Calculated properties

SiBrI<sub>3</sub>/t-WSi<sub>2</sub>(112) (Si-terminated) by rev-vdW-DF2 (remark: this method missed its lab check on binding energies; an adsorbate has partly split; some starts fell apart, so it may be short-lived) -> Gibbs free energy change on adsorption (harmonic) at 200 °C and 10 Pa -0.85 eV, Gibbs free energy change on adsorption (harmonic) at 300 °C and 10 Pa -0.60 eV, Gibbs free energy change on adsorption (harmonic) at 400 °C and 10 Pa -0.35 eV
CH3CCH adsorbed on Si-terminated hexagonal MoSi2(10-11) by rev-vdW-DF2 (remark: this method missed its lab check on binding energies) -> Gibbs free energy change on adsorption (harmonic) at 200 °C and 10 Pa -1.23 eV, Gibbs free energy change on adsorption (harmonic) at 300 °C and 10 Pa -0.95 eV, Gibbs free energy change on adsorption (harmonic) at 400 °C and 10 Pa -0.68 eV
BI<sub>3</sub>_ads on molybdenum (111) by rev-vdW-DF2 (remark: this method missed its lab check on binding energies) -> Gibbs free energy change on adsorption (harmonic) at 200 °C and 10 Pa -1.26 eV, Gibbs free energy change on adsorption (harmonic) at 300 °C and 10 Pa -1.02 eV, Gibbs free energy change on adsorption (harmonic) at 400 °C and 10 Pa -0.79 eV
N2H4/Rh(111) adsorption system by rev-vdW-DF2 (remark: this method missed its lab check on binding energies) -> Gibbs free energy change on adsorption (harmonic) at 200 °C and 10 Pa -0.28 eV, Gibbs free energy change on adsorption (harmonic) at 300 °C and 10 Pa -0.03 eV, Gibbs free energy change on adsorption (harmonic) at 400 °C and 10 Pa 0.22 eV
Co(iPr-amd)2 adsorbed on Si-terminated CoSi2(111), iPr-amd: N,N'-diisopropylacetamidinate by r2SCAN+rVV10//rev-vdW-DF2 (remark: the same calculation in rev-vdW-DF2 missed its lab check on binding energies; may be bound too weakly, as this method favours another spin) -> Gibbs free energy change on adsorption (harmonic) at 200 °C and 10 Pa -0.89 eV, Gibbs free energy change on adsorption (harmonic) at 300 °C and 10 Pa -0.51 eV, Gibbs free energy change on adsorption (harmonic) at 400 °C and 10 Pa -0.14 eV
HMe-amd adsorbed on Ni/Si-terminated NiSi(111), HMe-amd: N,N'-dimethylacetamidine by optB88-vdW//rev-vdW-DF2 (remark: the same calculation in rev-vdW-DF2 missed its lab check on binding energies) -> Gibbs free energy change on adsorption (harmonic) at 200 °C and 10 Pa -0.90 eV, Gibbs free energy change on adsorption (harmonic) at 300 °C and 10 Pa -0.59 eV, Gibbs free energy change on adsorption (harmonic) at 400 °C and 10 Pa -0.27 eV
CH<sub>3</sub>CH(CH<sub>3</sub>)NCHCH<sub>3</sub> on Al-terminated θ-CuAl<sub>2</sub>(001) by optB88-vdW//rev-vdW-DF2 (remark: the same calculation in rev-vdW-DF2 missed its lab check on binding energies) -> Gibbs free energy change on adsorption (harmonic) at 200 °C and 10 Pa -0.79 eV, Gibbs free energy change on adsorption (harmonic) at 300 °C and 10 Pa -0.49 eV, Gibbs free energy change on adsorption (harmonic) at 400 °C and 10 Pa -0.19 eV
WOI3 adsorbed on W(110) by rev-vdW-DF2 (remark: this method missed its lab check on binding energies; some starts fell apart, so it may be short-lived) -> Gibbs free energy change on adsorption (harmonic) at 200 °C and 10 Pa -4.66 eV, Gibbs free energy change on adsorption (harmonic) at 300 °C and 10 Pa -4.35 eV, Gibbs free energy change on adsorption (harmonic) at 400 °C and 10 Pa -4.03 eV
CO2 adsorbed on Al/Co-terminated CoAl(110) by rev-vdW-DF2 (remark: this method missed its lab check on binding energies) -> Gibbs free energy change on adsorption (harmonic) at 200 °C and 10 Pa 0.28 eV, Gibbs free energy change on adsorption (harmonic) at 300 °C and 10 Pa 0.53 eV, Gibbs free energy change on adsorption (harmonic) at 400 °C and 10 Pa 0.77 eV
SiI<sub>3</sub>CH<sub>3</sub> adsorbed on Si-terminated PtSi(011) (axes b < a < c) by r2SCAN+rVV10//rev-vdW-DF2 (remark: the same calculation in rev-vdW-DF2 missed its lab check on binding energies) -> Gibbs free energy change on adsorption (harmonic) at 200 °C and 10 Pa 0.60 eV, Gibbs free energy change on adsorption (harmonic) at 300 °C and 10 Pa 0.87 eV, Gibbs free energy change on adsorption (harmonic) at 400 °C and 10 Pa 1.13 eV
SiBr<sub>2</sub>* on Si-terminated C54-TiSi<sub>2</sub>(111) by RPBE//rev-vdW-DF2 (remark: the same calculation in rev-vdW-DF2 missed its lab check on binding energies; some starts fell apart, so it may be short-lived) -> Gibbs free energy change on adsorption (harmonic) at 200 °C and 10 Pa 0.06 eV, Gibbs free energy change on adsorption (harmonic) at 300 °C and 10 Pa 0.33 eV, Gibbs free energy change on adsorption (harmonic) at 400 °C and 10 Pa 0.59 eV
BH<sub>3</sub>_ads on iridium (111) by r2SCAN+rVV10//rev-vdW-DF2 (remark: the same calculation in rev-vdW-DF2 missed its lab check on binding energies) -> Gibbs free energy change on adsorption (harmonic) at 200 °C and 10 Pa -2.08 eV, Gibbs free energy change on adsorption (harmonic) at 300 °C and 10 Pa -1.83 eV, Gibbs free energy change on adsorption (harmonic) at 400 °C and 10 Pa -1.58 eV
acetylacetone (Hacac) adsorbed on the Ru(10-11) surface, Hacac: acetylacetone (enol) by r2SCAN+rVV10//rev-vdW-DF2 (remark: the same calculation in rev-vdW-DF2 missed its lab check on binding energies) -> Gibbs free energy change on adsorption (harmonic) at 200 °C and 10 Pa -1.05 eV, Gibbs free energy change on adsorption (harmonic) at 300 °C and 10 Pa -0.73 eV, Gibbs free energy change on adsorption (harmonic) at 400 °C and 10 Pa -0.42 eV
AlI on Al-terminated Al<sub>3</sub>Ta(110) by rev-vdW-DF2 (remark: this method missed its lab check on binding energies; the surface itself rearranges; some starts fell apart, so it may be short-lived) -> Gibbs free energy change on adsorption (harmonic) at 200 °C and 10 Pa -0.45 eV, Gibbs free energy change on adsorption (harmonic) at 300 °C and 10 Pa -0.20 eV, Gibbs free energy change on adsorption (harmonic) at 400 °C and 10 Pa 0.05 eV
SiHF<sub>3</sub> on Si-terminated TaSi<sub>2</sub>(10-12) by rev-vdW-DF2 (remark: this method missed its lab check on binding energies; some starts fell apart, so it may be short-lived) -> Gibbs free energy change on adsorption (harmonic) at 200 °C and 10 Pa 0.86 eV, Gibbs free energy change on adsorption (harmonic) at 300 °C and 10 Pa 1.07 eV, Gibbs free energy change on adsorption (harmonic) at 400 °C and 10 Pa 1.28 eV
CoI<sub>2</sub>_ads on cobalt (0001) by r2SCAN+rVV10//rev-vdW-DF2 (remark: the same calculation in rev-vdW-DF2 missed its lab check on binding energies) -> Gibbs free energy change on adsorption (harmonic) at 200 °C and 10 Pa -2.79 eV, Gibbs free energy change on adsorption (harmonic) at 300 °C and 10 Pa -2.52 eV, Gibbs free energy change on adsorption (harmonic) at 400 °C and 10 Pa -2.25 eV